First-principles data

| crystal | symmetry | case | theory | remark | ΔEf [eV] |
|---|---|---|---|---|---|
| ordered Mg0.4Hg0.4Zn0.2S | Cm, #8 | V_S× (next to 1 Hg, 1 Mg and 2 Zn), supercell size: 30 atoms, reference: pure elements | LAK | doubtful: it includes the strain energy of another functional's geometry | 2.05 |
| ScIn4AlN6 | C2 | neutral N vacancy (next to 1 Al and 3 In), 36-atom cell, from the pure elements | BLYP | doubtful: it includes the strain energy of another functional's geometry | 1.78 |